DFT results

| compound | space group | case | functional | atomic volume [Å3/atom] |
|---|---|---|---|---|
| ordered Zn₀.₅Cd₀.₅S₀.₅Se₀.₂₅Te₀.₂₅ | Fmm2, no. 42 | - | PET-OMat-S (machine-learned potential) | 26.2 |
| Cu₇O₁₂Sc | Im3̄, no. 204 | - | r2SCAN meta-GGA | 9.3 |
| Hf3Zr2WN6 | P3m1 | - | r2SCAN meta-GGA | 11.5 |
| InMg₂O₆Sb | R3, no. 146 | +1% axial strain in the [0001] direction | HSE06 hybrid DFT | 11.2 |
| Mo3GaC2 | P63/mmc | - | PET-OMat-S (machine-learned potential) | 12.5 |
| LaOSi | R3̄m, no. 166 | - | r2SCANh | 20.1 |
| CsInSe | P4/nmm | - | optB88-vdW | 38.3 |
| TiMoMgC | P63mc | - | DFT (PBEsol) | 14.5 |
| ordered Ti₀.₈Zr₀.₂S₂ | P3̄m1, no. 164 | - | rev-vdW-DF2 | 19.4 |
| F₅GaSr | Immm, no. 71 | - | PET-MAD-S 1.6 (machine-learned potential) | 15.8 |
| ordered VS₀.₅Se₁.₅ | Pmm2, no. 25 | - | r2SCAN+rVV10 | 19.9 |
| ordered CoPSe₀.₇₅S₀.₂₅ | R3, no. 146 | +1% isotropic strain within the (112̄0) plane | PET-OMAD-S (machine-learned potential) | 13.9 |